DFT results

According to PBEsol, CuMgSe₂ in R3m, #160 (uniaxial strain ε = -2% along [0001]) has a mean lateral strain ε_lat of 0.733 %.
At the PBEsol level, wurtzite CdS in P63mc (-2.4% uniaxial strain along [0001]) shows a mean lateral strain ε_lat of 0.795 %.
At the r²SCAN level, In2NSb in R3m (-1.5% uniaxial strain along [11-20]) shows a mean lateral strain ε_lat of 0.470 %.
According to PBE, Mg3SSeTe in P3m1 (+0.5% uniaxial strain along [11-20]) has a mean lateral strain ε_lat of -0.161 %.